polar orthorhombic HfO₂ (space group Pca2_1) with 3.12% of the cations replaced by Y and 3.12% by Nb, zero stress, one Hf₃₀YNbO₆₄ SQS supercell, coherent switching, oxygen moving across the cation planes, Pbcm pathway
functional: r²SCAN+rVV10
remark: this method missed its lab check; real films switch at far lower fields
intrinsic coercive field from the maximum slope of the switching path, forward: 17.9 MV/cm
intrinsic coercive field from the maximum slope of the switching path, backward: 18.2 MV/cm

polar orthorhombic (Pca21) HfO₂ with Pb on 6.25% of the cation sites and compensating vacancies on 3.12% of the O sites, stress-free boundary conditions, one quasirandom Hf₃₀Pb₂O₆₂ simulation cell, whole-cell polarization switching that swaps polar and spacer layers
functional: r²SCAN+rVV10
remark: this method missed its lab check; real films switch at far lower fields
intrinsic coercive field from the maximum slope of the switching path, forward: 13.5 MV/cm
intrinsic coercive field from the maximum slope of the switching path, backward: 6.0 MV/cm

wurtzite-type GaN with yttrium substituted on 33.3% of the cation sites, uniform switching path through layered-hexagonal, (0001) film, ε_biax = -1%, one quasirandom Ga₃₂Y₁₆N₄₈ cell
functional: r2SCAN meta-GGA
remark: the same calculation in r2SCAN+rVV10 missed its lab check; real films switch at far lower fields
intrinsic coercive field from the maximum slope of the switching path, forward: 30.8 MV/cm
intrinsic coercive field from the maximum slope of the switching path, backward: 31.4 MV/cm

wurtzite Ga0.75Sc0.25N with La on 8.33% of the cation sites, stress-free, one quasi-random Ga32Sc12La4N48 cell, uniform polarization reversal through the layered hexagonal structure
functional: GGA-PBEsol
remark: the same calculation in r2SCAN+rVV10 missed its lab check; real films switch at far lower fields
intrinsic coercive field from the maximum slope of the switching path, forward: 21.9 MV/cm
intrinsic coercive field from the maximum slope of the switching path, backward: 22.2 MV/cm

Hf₀.₅Zr₀.₅O₂ (Pca2₁), ε = -3% (biaxial), (111) film, Hf₁₆Zr₁₆O₆₄ SQS supercell, uniform P reversal along the tetragonal-mediated path
functional: GGA-PBEsol
remark: the same calculation in r2SCAN+rVV10 missed its lab check; the tetragonal structure is distorted; real films switch at far lower fields
intrinsic coercive field from the maximum slope of the switching path, forward: 13.1 MV/cm
intrinsic coercive field from the maximum slope of the switching path, backward: 11.1 MV/cm

wurtzite-type GaN with ytterbium substituted on 33.3% of the cation sites, fully relaxed, one Ga₃₂Yb₁₆N₄₈ SQS, uniform switching through the layered hexagonal (P6_3/mmc) structure
functional: r2SCAN meta-GGA
remark: the same calculation in r2SCAN+rVV10 missed its lab check; real films switch at far lower fields
intrinsic coercive field from the maximum slope of the switching path, forward: 22.4 MV/cm
intrinsic coercive field from the maximum slope of the switching path, backward: 22.4 MV/cm

wurtzite-structure AlN alloyed with In at 8.33% cation-site occupancy, In atoms filling entire columns along c, zero stress, Al₄₄In₄N₄₈ supercell, homogeneous polarization switching via the layered hexagonal phase
functional: r²SCAN+rVV10
remark: this method missed its lab check; real films switch at far lower fields
intrinsic coercive field from the maximum slope of the switching path, forward: 36.3 MV/cm
intrinsic coercive field from the maximum slope of the switching path, backward: 36.3 MV/cm

oxygen-deficient, yttrium-doped ZrO₂ in the polar Pca21 structure (compensating vacancies on 1.56% of O sites, dopants on 6.25% of cation sites and filling adjacent cation layers one by one along the c axis), shift-across path via Pbcm (O crosses the cation planes), homogeneous reversal, Zr₃₀Y₂O₆₃ cell, zero stress
functional: DFT-LDA
remark: the same calculation in r2SCAN+rVV10 missed its lab check; real films switch at far lower fields
intrinsic coercive field from the maximum slope of the switching path, forward: 15.1 MV/cm
intrinsic coercive field from the maximum slope of the switching path, backward: 15.3 MV/cm

polar orthorhombic (Pca21) Hf0.5Zr0.5O2 with Gd on 6.25% of the cation sites, Ti on 3.12% of the cation sites and compensating vacancies on 1.56% of the O sites, stress-free, one quasi-random Zr15Hf14Gd2TiO63 cell, uniform polarization reversal with oxygen crossing the cation planes, through Pbcm
functional: r²SCAN+rVV10
remark: this method missed its lab check; real films switch at far lower fields
intrinsic coercive field from the maximum slope of the switching path, forward: 15.1 MV/cm
intrinsic coercive field from the maximum slope of the switching path, backward: 17.8 MV/cm

polar orthorhombic (Pca21) HfO2 with Fe on 6.25% of the cation sites and compensating vacancies on 1.56% of the O sites, stress-free, one quasi-random Hf30Fe2O63 cell, uniform polarization reversal with oxygen crossing the cation planes, through Pbcm
functional: DFT-LDA
remark: the same calculation in r2SCAN+rVV10 missed its lab check; real films switch at far lower fields
intrinsic coercive field from the maximum slope of the switching path, forward: 16.4 MV/cm
intrinsic coercive field from the maximum slope of the switching path, backward: 16.1 MV/cm

polar orthorhombic (Pca2_1) ZrO₂, La on 6.25% of cation sites, Ge on 3.12% of cation sites, compensating O vacancies on 1.56% of O sites, zero stress, one Zr₂₉La₂GeO₆₃ SQS supercell, coherent switching, oxygen moving across the cation planes, Pbcm pathway
functional: GGA-PBEsol
remark: the same calculation in r2SCAN+rVV10 missed its lab check; real films switch at far lower fields
intrinsic coercive field from the maximum slope of the switching path, forward: 16.9 MV/cm
intrinsic coercive field from the maximum slope of the switching path, backward: 15.4 MV/cm

polar orthorhombic (Pca21) HfO₂ with Ca on 3.12% of the cation sites and compensating vacancies on 1.56% of the O sites, ε = -3% (biaxial), (001) film, Hf₃₁CaO₆₃ SQS supercell, uniform P reversal, oxygen moving across the cation planes via a Pbcm structure
functional: r²SCAN+rVV10
remark: this method missed its lab check; real films switch at far lower fields
intrinsic coercive field from the maximum slope of the switching path, forward: 21.3 MV/cm
intrinsic coercive field from the maximum slope of the switching path, backward: 20.2 MV/cm

wurtzite GaN with Lu on 16.7% of the cation sites, (0001) film at 0% biaxial strain, one quasi-random Ga40Lu8N48 cell, uniform polarization reversal through the layered hexagonal structure
functional: GGA-PBEsol
remark: the same calculation in r2SCAN+rVV10 missed its lab check; real films switch at far lower fields
intrinsic coercive field from the maximum slope of the switching path, forward: 34.7 MV/cm
intrinsic coercive field from the maximum slope of the switching path, backward: 35.1 MV/cm

wurtzite Al0.67Sc0.33N with La on 16.7% of the cation sites, (0001) film at 0% biaxial strain, one quasi-random Al24Sc16La8N48 cell, uniform polarization reversal through the layered hexagonal structure
functional: DFT-LDA
remark: the same calculation in r2SCAN+rVV10 missed its lab check; real films switch at far lower fields
intrinsic coercive field from the maximum slope of the switching path, forward: 23.1 MV/cm
intrinsic coercive field from the maximum slope of the switching path, backward: 30.1 MV/cm

Ti-alloyed polar Pca2₁ HfO₂ with Ti on 6.25% of cation sites, biaxially strained (-3%) (001) film, single Hf₃₀Ti₂O₆₄ SQS, coherent polarization reversal by exchange of the polar and nonpolar spacer layers
functional: r²SCAN+rVV10
remark: this method missed its lab check; real films switch at far lower fields
intrinsic coercive field from the maximum slope of the switching path, forward: 21.9 MV/cm
intrinsic coercive field from the maximum slope of the switching path, backward: 22.0 MV/cm

wurtzite Al₀.₆₇Sc₀.₃₃N doped with Si (6.25% of cation sites), charge-compensated by cation vacancies (2.08% of cation sites), fully relaxed, one Al₂₈Sc₁₆Si₃N₄₈ SQS, uniform switching through the layered hexagonal (P6_3/mmc) structure
functional: r²SCAN+rVV10
remark: this method missed its lab check; real films switch at far lower fields
intrinsic coercive field from the maximum slope of the switching path, forward: 14.4 MV/cm
intrinsic coercive field from the maximum slope of the switching path, backward: 17.3 MV/cm

Mg-Zr co-doped wurtzite AlN with 8.33% Mg and 8.33% Zr on the cation sites, fully relaxed, one Al₄₀Mg₄Zr₄N₄₈ SQS, uniform switching through the layered hexagonal (P6_3/mmc) structure
functional: r2SCAN meta-GGA
remark: the same calculation in r2SCAN+rVV10 missed its lab check; real films switch at far lower fields
intrinsic coercive field from the maximum slope of the switching path, forward: 22.7 MV/cm
intrinsic coercive field from the maximum slope of the switching path, backward: 21.6 MV/cm

polar orthorhombic (Pca21) HfO2, (111) film at -3% biaxial strain, uniform polarization reversal with oxygen crossing the cation planes, through Pbcm
functional: GGA-PBEsol
remark: the same calculation in r2SCAN+rVV10 missed its lab check; real films switch at far lower fields
intrinsic coercive field from the maximum slope of the switching path, forward: 16.0 MV/cm
intrinsic coercive field from the maximum slope of the switching path, backward: 16.0 MV/cm

polar orthorhombic (Pca21) ZrO2 with Ca on 3.12% of the cation sites and compensating vacancies on 1.56% of the O sites, (001) film at -1% biaxial strain, one quasi-random Zr31CaO63 cell, uniform polarization reversal through the tetragonal structure
functional: r2SCAN meta-GGA
remark: the same calculation in r2SCAN+rVV10 missed its lab check; real films switch at far lower fields
intrinsic coercive field from the maximum slope of the switching path, forward: 8.1 MV/cm
intrinsic coercive field from the maximum slope of the switching path, backward: 5.8 MV/cm

polar orthorhombic (Pca21) ZrO₂ with Ba on 3.12% of the cation sites and compensating vacancies on 1.56% of the O sites, biaxially strained (-3%) (001) film, single Zr₃₁BaO₆₃ SQS, coherent polarization reversal by exchange of the polar and nonpolar spacer layers
functional: r2SCAN meta-GGA
remark: the same calculation in r2SCAN+rVV10 missed its lab check; real films switch at far lower fields
intrinsic coercive field from the maximum slope of the switching path, forward: 11.6 MV/cm
intrinsic coercive field from the maximum slope of the switching path, backward: 8.3 MV/cm

polar orthorhombic (Pca21) Hf₀.₅Zr₀.₅O₂ with Fe on 12.5% of the cation sites and compensating vacancies on 3.12% of the O sites, zero stress, one Hf₁₄Zr₁₄Fe₄O₆₂ SQS supercell, coherent switching, oxygen moving across the cation planes, Pbcm pathway
functional: GGA-PBEsol
remark: the same calculation in r2SCAN+rVV10 missed its lab check; includes an atom's hop to another site; an electronic state is unsure; real films switch at far lower fields
intrinsic coercive field from the maximum slope of the switching path, forward: 15.0 MV/cm
intrinsic coercive field from the maximum slope of the switching path, backward: 13.0 MV/cm

wurtzite AlN with Nd on 8.33% of the cation sites, stress-free, one quasi-random Al44Nd4N48 cell, uniform polarization reversal through the layered hexagonal structure
functional: r²SCAN+rVV10
remark: this method missed its lab check; real films switch at far lower fields
intrinsic coercive field from the maximum slope of the switching path, forward: 31.6 MV/cm
intrinsic coercive field from the maximum slope of the switching path, backward: 31.3 MV/cm

Ti-alloyed polar Pca2₁ Hf₀.₅Zr₀.₅O₂ with Ti on 6.25% of cation sites, ε = -2% (biaxial), (001) film, Hf₁₅Zr₁₅Ti₂O₆₄ SQS supercell, uniform P reversal, oxygen moving across the cation planes via a Pbcm structure
functional: GGA-PBEsol
remark: the same calculation in r2SCAN+rVV10 missed its lab check; real films switch at far lower fields
intrinsic coercive field from the maximum slope of the switching path, forward: 17.1 MV/cm
intrinsic coercive field from the maximum slope of the switching path, backward: 17.1 MV/cm

Zn-Ti co-doped wurtzite GaN with 4.17% Zn and 4.17% Ti on the cation sites, fully relaxed, one Ga₄₄Zn₂Ti₂N₄₈ SQS, uniform switching through the layered hexagonal (P6_3/mmc) structure
functional: r2SCAN meta-GGA
remark: the same calculation in r2SCAN+rVV10 missed its lab check; real films switch at far lower fields
intrinsic coercive field from the maximum slope of the switching path, forward: 36.4 MV/cm
intrinsic coercive field from the maximum slope of the switching path, backward: 35.8 MV/cm

wurtzite AlN doped with Si (12.5% of cation sites), charge-compensated by cation vacancies (4.17% of cation sites), fully relaxed, one Al₄₀Si₆N₄₈ SQS, uniform switching through the layered hexagonal (P6_3/mmc) structure
functional: GGA-PBEsol
remark: the same calculation in r2SCAN+rVV10 missed its lab check; real films switch at far lower fields
intrinsic coercive field from the maximum slope of the switching path, forward: 26.8 MV/cm
intrinsic coercive field from the maximum slope of the switching path, backward: 25.6 MV/cm

ferroelectric Pca21-phase Hf₀.₅Zr₀.₅O₂ with uncompensated V_O (1.56% of O sites), ε = -2% (biaxial), (001) film, Hf₁₆Zr₁₆O₆₃ SQS supercell, uniform P reversal along the tetragonal-mediated path
functional: r²SCAN+rVV10
remark: this method missed its lab check; real films switch at far lower fields
intrinsic coercive field from the maximum slope of the switching path, forward: 15.2 MV/cm
intrinsic coercive field from the maximum slope of the switching path, backward: 15.0 MV/cm

wurtzite-type GaN with scandium substituted on 25% of the cation sites, uniform switching path through layered-hexagonal, (0001) film, ε_biax = +3%, one quasirandom Ga₃₆Sc₁₂N₄₈ cell
functional: r²SCAN+rVV10
remark: this method missed its lab check; real films switch at far lower fields
intrinsic coercive field from the maximum slope of the switching path, forward: 20.8 MV/cm
intrinsic coercive field from the maximum slope of the switching path, backward: 20.6 MV/cm

polar orthorhombic (Pca21) HfO2 with Er on 6.25% of the cation sites and compensating vacancies on 1.56% of the O sites, stress-free, one quasi-random Hf30Er2O63 cell, uniform polarization reversal through the tetragonal structure
functional: r2SCAN meta-GGA
remark: the same calculation in r2SCAN+rVV10 missed its lab check; the tetragonal structure is distorted; real films switch at far lower fields
intrinsic coercive field from the maximum slope of the switching path, forward: 16.2 MV/cm
intrinsic coercive field from the maximum slope of the switching path, backward: 13.0 MV/cm

polar o-phase of ZrO₂ (Pca2_1) with Ge substituting 3.12% of the cations and 3.12% of the O sites left vacant without charge compensation, cell relaxed to zero stress, single Zr₃₁GeO₆₂ SQS, all units switched together via the tetragonal structure
functional: GGA-PBEsol
remark: the same calculation in r2SCAN+rVV10 missed its lab check; real films switch at far lower fields
intrinsic coercive field from the maximum slope of the switching path, forward: 8.7 MV/cm
intrinsic coercive field from the maximum slope of the switching path, backward: 6.6 MV/cm

Nb- and N-doped o-ZrO₂ (Pca2₁), Nb on 12.5% of cation sites and N on 6.25% of anion sites, stress-free boundary conditions, one quasirandom Zr₂₈Nb₄O₆₀N₄ simulation cell, whole-cell polarization switching that swaps polar and spacer layers
functional: DFT-LDA
remark: the same calculation in r2SCAN+rVV10 missed its lab check; real films switch at far lower fields
intrinsic coercive field from the maximum slope of the switching path, forward: 11.2 MV/cm
intrinsic coercive field from the maximum slope of the switching path, backward: 8.6 MV/cm

polar orthorhombic (Pca21) ZrO2 with Gd on 6.25% of the cation sites and compensating vacancies on 1.56% of the O sites, stress-free, one quasi-random Zr30Gd2O63 cell, uniform polarization reversal with oxygen crossing the cation planes, through Pbcm
functional: DFT-LDA
remark: the same calculation in r2SCAN+rVV10 missed its lab check; real films switch at far lower fields
intrinsic coercive field from the maximum slope of the switching path, forward: 16.7 MV/cm
intrinsic coercive field from the maximum slope of the switching path, backward: 14.6 MV/cm

polar orthorhombic (Pca21) HfO2 with Al on 6.25% of the cation sites, Ti on 3.12% of the cation sites and compensating vacancies on 1.56% of the O sites, stress-free, one quasi-random Hf29Al2TiO63 cell, uniform polarization reversal with oxygen crossing the cation planes, through Pbcm
functional: r²SCAN+rVV10
remark: this method missed its lab check; real films switch at far lower fields
intrinsic coercive field from the maximum slope of the switching path, forward: 17.7 MV/cm
intrinsic coercive field from the maximum slope of the switching path, backward: 15.3 MV/cm